{"compound": "Zn3GaPAs2", "space_group": "P-6m2", "method": "DFT (PBEsol)", "mean density of states in a window of roughly ±0.2 eV centred on EF [states/eV per atom]": 0.529}
{"compound": "In2CO", "space_group": "P3m1", "method": "optB86b-vdW", "mean density of states in a window of roughly ±0.2 eV centred on EF [states/eV per atom]": 0.202, "mean Fermi speed [10⁵ m/s]": 4.016}
{"compound": "NbSiC2", "space_group": "P-4m2", "method": "DFT (r2SCAN)", "mean density of states in a window of roughly ±0.2 eV centred on EF [states/eV per atom]": 0.652, "mean Fermi speed [10⁵ m/s]": 3.384}
{"compound": "NbW", "space_group": "P4/nmm", "method": "DFT (r2SCAN)", "mean density of states in a window of roughly ±0.2 eV centred on EF [states/eV per atom]": 0.643}
{"compound": "β-Ni3Sb", "method": "LAK", "mean density of states in a window of roughly ±0.2 eV centred on EF [states/eV per atom]": 0.656, "mean Fermi speed [10⁵ m/s]": 5.276}
{"compound": "CoAu2AgSn4", "space_group": "P2/m", "method": "DFT (PBEsol)", "mean density of states in a window of roughly ±0.2 eV centred on EF [states/eV per atom]": 0.535, "near-EF spin polarization [%]": -6.27, "maximum local spin moment [μB]": 0.324}
{"compound": "Fe5Ni2Pt", "space_group": "Pm", "system": "at 6 GPa", "method": "DFT (PBE)", "mean density of states in a window of roughly ±0.2 eV centred on EF [states/eV per atom]": 0.952, "near-EF spin polarization [%]": -57.43, "maximum local spin moment [μB]": 2.641}
{"compound": "hcp Ni", "method": "DFT (PBEsol)", "remark": "doubtful", "mean density of states in a window of roughly ±0.2 eV centred on EF [states/eV per atom]": 1.980, "mean Fermi speed [10⁵ m/s]": 2.152}
{"compound": "CoIr2NiSi4", "space_group": "Pm", "system": "-1.5% biaxial strain in the (001) plane", "method": "DFT (PBEsol)", "mean density of states in a window of roughly ±0.2 eV centred on EF [states/eV per atom]": 0.297}
{"compound": "Ti4GaC2Bi", "space_group": "P-6m2", "system": "+0.75% uniaxial strain along [0001]", "method": "DFT (PBE)", "mean density of states in a window of roughly ±0.2 eV centred on EF [states/eV per atom]": 0.485, "energy relative to the unstrained structure [meV/atom]": 0.552, "uniaxial normal stress (compression negative) [GPa]": 1.457}
{"compound": "PtPdNi2", "space_group": "P4mm", "method": "DFT (r2SCAN)", "mean density of states in a window of roughly ±0.2 eV centred on EF [states/eV per atom]": 0.934, "mean Fermi speed [10⁵ m/s]": 3.571, "near-EF spin polarization [%]": -61.76, "maximum local spin moment [μB]": 0.873}
{"compound": "ordered Ta0.75Nb0.25C", "space_group": "C2/m", "method": "PW91", "mean density of states in a window of roughly ±0.2 eV centred on EF [states/eV per atom]": 0.342}
{"compound": "MoRuSe2Te2", "space_group": "P2/m", "method": "DFT (PBE)", "mean density of states in a window of roughly ±0.2 eV centred on EF [states/eV per atom]": 0.466}
{"compound": "TaNb2N3", "space_group": "Cm", "method": "DFT (PBEsol)", "mean density of states in a window of roughly ±0.2 eV centred on EF [states/eV per atom]": 0.088}
{"compound": "hcp Cu", "method": "DFT (PBE)", "mean density of states in a window of roughly ±0.2 eV centred on EF [states/eV per atom]": 0.326, "mean Fermi speed [10⁵ m/s]": 9.570}
{"compound": "AgCu2Sn", "space_group": "Pmn2_1", "method": "DFT-LDA", "mean density of states in a window of roughly ±0.2 eV centred on EF [states/eV per atom]": 0.288}